First-principles data

## Na2TaWO6 (space group R32)
r²SCAN results
magnetic moment: 0.0 μB per atom